Gd2 H4 S1 [R-3m] / time-dependent r2SCAN / TDDFT principal electron energy-loss peak position 18.0 eV
Cl6 Li2 Se1 [P-31m] / time-dependent LDA / TDDFT principal electron energy-loss peak position 22.6 eV
Rh1 Si2 Tc1 [Fm-3m] / time-dependent LDA / TDDFT principal electron energy-loss peak position 24.0 eV
cobalt thiophosphate (CoPS3) [C2/m] / time-dependent r2SCAN / TDDFT principal electron energy-loss peak position 20.8 eV
Li6PCl3 [P3m1] / time-dependent LDA / TDDFT principal electron energy-loss peak position 16.9 eV
Li2AuP [P63/mmc] / time-dependent LDA / TDDFT principal electron energy-loss peak position 17.8 eV
cubic Laves phase NpIr2 / time-dependent LDA / TDDFT principal electron energy-loss peak position 33.0 eV
lithium aluminium chloride (LiAlCl4) [I-4] / time-dependent LDA / TDDFT principal electron energy-loss peak position 19.3 eV
Be26 Th1 U1 [F432] / time-dependent r2SCAN / TDDFT principal electron energy-loss peak position 18.1 eV
Cs2LiAlBr6 [Fm-3m] / time-dependent LDA / TDDFT principal electron energy-loss peak position 20.0 eV
B2 Lu1 Os3 [P6/mmm] / time-dependent LDA / TDDFT principal electron energy-loss peak position 24.1 eV
HfTa4N3 [R-3m] / time-dependent LDA / TDDFT principal electron energy-loss peak position 23.1 eV
Cl6 Li1 P1 [R-3] / time-dependent LDA / TDDFT principal electron energy-loss peak position 22.5 eV
MoTc2C [R-3m] / time-dependent LDA / TDDFT principal electron energy-loss peak position 27.1 eV
B4 Cr1 Lu1 [Cmmm] / time-dependent LDA / TDDFT principal electron energy-loss peak position 22.1 eV
Al1 Re2 W1 [Fm-3m] / time-dependent r2SCAN / TDDFT principal electron energy-loss peak position 25.5 eV
BaMgS4 [P21/c] / time-dependent LDA / TDDFT principal electron energy-loss peak position 22.2 eV
Pt4B [R3c] / time-dependent r2SCAN / TDDFT principal electron energy-loss peak position 31.9 eV
Li3 Se1 [P6_3/m] / time-dependent LDA / TDDFT principal electron energy-loss peak position 14.7 eV
Be3 Os4 Pt1 [P4/mmm] / time-dependent LDA / TDDFT principal electron energy-loss peak position 28.8 eV
B1 Nb1 Ru3 [Pm-3m] / time-dependent r2SCAN / TDDFT principal electron energy-loss peak position 25.7 eV
B4 C1 Re2 Tc1 [P-6m2] / time-dependent LDA / TDDFT principal electron energy-loss peak position 28.4 eV
tetragonal thallium monosulfide [I4/mcm] / time-dependent LDA / TDDFT principal electron energy-loss peak position 15.6 eV
Li5 Mg1 P1 Si1 [P-6m2] / time-dependent LDA / TDDFT principal electron energy-loss peak position 13.0 eV
β-molybdenum diboride [R-3m] / time-dependent LDA / TDDFT principal electron energy-loss peak position 25.7 eV
MoRuP2 [P63/mmc] / time-dependent LDA / TDDFT principal electron energy-loss peak position 23.8 eV
Be1 K2 S4 Si1 [C2] / time-dependent LDA / TDDFT principal electron energy-loss peak position 17.4 eV
MoTc3Al2B4 [Amm2] / time-dependent LDA / TDDFT principal electron energy-loss peak position 24.1 eV
Ba1 S3 Si1 [P6_3/mmc] / time-dependent r2SCAN / TDDFT principal electron energy-loss peak position 23.9 eV
MoOsB4 [P-6m2] / time-dependent r2SCAN / TDDFT principal electron energy-loss peak position 26.3 eV
perovskite-type ScRh3B / time-dependent r2SCAN / TDDFT principal electron energy-loss peak position 24.3 eV
PtBe4Al [F-43m] / time-dependent r2SCAN / TDDFT principal electron energy-loss peak position 20.9 eV